DFT results

Crystal; Case; Theory; Remark; Result
organosilica glass (SiCOH) with equimolar CH3 and Si (model composition Si₂₂C₂₂O₃₃H₆₆); reaction Si-CH3 + HBr → Si-Br + CH4 of one molecule with one Si-CH3 bond, at one Si–C bond, 1.84 Å long, picked to give a low transition state, the attacked Si bound to 3 O and 1 C and the leaving C bound to 3 H and 1 Si at 111°, 111° and 112° to the bond, as it is before the molecule comes; r2SCAN+rVV10; the glass is a bond-switching model; "Bader charge of the attacked Si 3.14 e; Bader charge of the leaving C -0.73 e"
amorphous SiOCN with 11 at.% H (Si₄₀O₄₀N₁₈C₁₀H₁₄ model); reaction Si-O + HCl → Si-Cl + H-O of one molecule with one Si-O bond, in the product formed at one typical bond 1.62 Å long, which had 3 O and 1 N around the attacked silicon and 2 Si around the outgoing oxygen at 120° to the bond; r2SCAN+rVV10; "the glass is a bond-switching model; the attacked bond doesn't fully break"; "Bader charge of the attacked Si 3.17 e; Bader charge of the leaving O -1.54 e; Bader charge of the molecule's Cl -0.74 e; Bader charge of the transferred H 0.69 e"
silicon-rich a-SiN:H ([H] = 13 at.%, cell composition Si₅₂N₅₆H₁₆); reaction Si-Si + HCl → Si-Cl + H-Si of one molecule with one Si-Si bond, at one 2.41 Å bond picked as typical, with the attacked Si bonded to 1 H, 2 N and 1 Si, and the leaving Si to 3 N and 1 Si at angles of 107°, 110° and 111° to the bond, in the product; r2SCAN+rVV10; the glass is a bond-switching model; "Bader charge of the attacked Si 2.96 e; Bader charge of the leaving Si 2.98 e; Bader charge of the molecule's Cl -0.78 e; Bader charge of the transferred H -0.68 e"
hydrogenated amorphous SiC with 42 atomic percent hydrogen (simulated as Si₄₀C₄₄H₆₀); reaction Si-C + H2S → Si-SH + H-C of one molecule with one Si-C bond, representative site with a 1.9 Å Si–C bond, target Si bound to 4 C, leaving C bound to 2 H and 2 Si inclined at 106°, 108° and 109° to the bond, initial state with the molecule adjacent; r2SCAN+rVV10; the glass is a bond-switching model; "Bader charge of the attacked Si 2.76 e; Bader charge of the leaving C -1.39 e; Bader charge of the molecule's S 0.04 e; Bader charge of the transferred H -0.02 e"
CH₂-bridged OSG (SiCOH) with CH₂ at 25% of the bridging sites (modeled as Si₃₂C₁₆O₄₈H₃₂); reaction Si-O + CH3OH → Si-OCH3 + H-O of one molecule with one Si-O bond, one 1.62 Å bond taken as typical, in a 128° Si–O–Si linkage with 4 O on the attacked Si and 2 Si on the leaving-group O, once the product has formed; r2SCAN+rVV10; the glass is a bond-switching model; "Bader charge of the attacked Si 3.26 e; Bader charge of the leaving O -1.48 e; Bader charge of the molecule's O -1.40 e; Bader charge of the transferred H 0.66 e"
amorphous SiOC (9 at.% C, no H, modeled as Si₄₂C₁₀O₆₄); reaction Si-C + CH3OH → Si-OCH3 + H-C of one molecule with one Si-C bond, at one 1.93 Å bond picked as typical, with the attacked Si bonded to 2 O and 2 C, and the leaving C to 4 Si at angles of 109°, 113° and 117° to the bond, with the molecule beside it, before it reacts; r2SCAN+rVV10; "the glass is a bond-switching model; other bonds change too"; "Bader charge of the attacked Si 2.99 e; Bader charge of the leaving C -2.75 e; Bader charge of the molecule's O -1.29 e; Bader charge of the transferred H 0.68 e"
non-crystalline MgSiO₃; reaction Si-O + H2 → Si-H + H-O of one molecule with one Si-O bond, single bond site chosen for a low-lying transition state (Si–O, 1.56 Å), Si attacked with 4 O bonded, O leaving with 1 Si and 1 Mg bonded at 144° to the bond, in the final (product) state; r2SCAN+rVV10; "a learned potential made the glass; the attacked bond doesn't fully break"; "Bader charge of the attacked Si 3.17 e; Bader charge of the leaving O -1.46 e; Bader charge of the molecule's attacking H -0.70 e; Bader charge of the transferred H 0.63 e"
non-crystalline SiOₓ of composition x = 1.75 (Si₄₀O₇₀ cell); reaction Si-Si + NH3 → Si-NH2 + H-Si of one molecule with one Si-Si bond, TS, typical 2.32 Å Si–Si bond with attacked Si (3 O, 1 Si) and leaving Si (2 O, 2 Si, angles to the bond 106°, 106°, 117°); r2SCAN+rVV10; "the glass is a bond-switching model; the search may have missed a lower form"; "Bader charge of the attacked Si 3.23 e; Bader charge of the leaving Si 1.57 e; Bader charge of the molecule's N -1.53 e; Bader charge of the transferred H 0.35 e"
non-crystalline Hf₂Si₂O₅N₂; reaction Si-O + H2 → Si-H + H-O of one molecule with one Si-O bond, at one 1.61 Å bond picked for a low transition state, with the attacked Si bonded to 3 O and 1 N, and the leaving O to 1 Si and 1 Hf at an angle of 97° to the bond, before the molecule comes; r2SCAN+rVV10; a learned potential made the glass; "Bader charge of the attacked Si 3.19 e; Bader charge of the leaving O -1.50 e"
hydrogenated amorphous silicon (a-Si:H) containing 10% hydrogen (H₁₂Si₁₀₈ supercell); reaction Si-H + NH3 → Si-NH2 + H2 of one molecule with one Si-H bond, at one 1.51 Å bond picked for a low product, with the attacked Si bonded to 1 H and 3 Si, and the leaving H to 1 Si, at the transition state; r2SCAN+rVV10; "a learned potential made the glass; the highest of 2 saddles"; "Bader charge of the attacked Si 0.31 e; Bader charge of the leaving H -0.43 e; Bader charge of the molecule's N -1.48 e; Bader charge of the transferred H 0.35 e"
amorphous Si4O5N2; reaction Si-N + HBr → Si-Br + H-N of one molecule with one Si-N bond, at one 1.73 Å bond picked as typical, with the attacked Si bonded to 2 O and 2 N, and the leaving N to 3 Si at angles of 107° and 129° to the bond, before the molecule comes; r2SCAN+rVV10; a learned potential made the glass; "Bader charge of the attacked Si 3.18 e; Bader charge of the leaving N -2.31 e"
amorphous hydrogenated silicon carbonitride (a-SiCN:H) containing 21 at.% hydrogen (Si₄₆N₃₂C₂₆H₂₈ model); reaction Si-H + H2 → Si-H + H2 of one molecule with one Si-H bond, at one 1.47 Å bond picked for a low transition state, with the attacked Si bonded to 1 H, 2 N and 1 C, and the leaving H to 1 Si, at the transition state; r2SCAN+rVV10; "the glass is a bond-switching model; the highest of 2 saddles; the H passes by way of another atom"; "Bader charge of the attacked Si 2.78 e; Bader charge of the leaving H -0.44 e; Bader charge of the molecule's attacking H -0.66 e; Bader charge of the transferred H 0.31 e"